crystal, symmetry, functional, remark, heat of formation [eV per atom]
Mg2SnSiN4, I-4, PET-OMat-S+D3(BJ) (machine-learned potential), -, -0.90
Ba2BiSbS6, C2/m, DFT-PBE, -, -0.93
MgCd4ZnSe3S3, Pm, revTPSS, doubtful: it includes the strain energy of another functional's geometry, -0.68
Nb2MoN3, Cmcm, DFT-PBE, doubtful: it includes the strain energy of another functional's geometry, -0.87
Ga3AsSb2, P3m1, PET-OMat-S (machine-learned potential), -, -0.18
MoReS4, Pm, rev-vdW-DF2, -, -0.73
Li2RuSb2, Cmcm, DFT-PBEsol, -, -0.18
Ba2CaReS6, I4/m, DFT-PBE, -, -1.30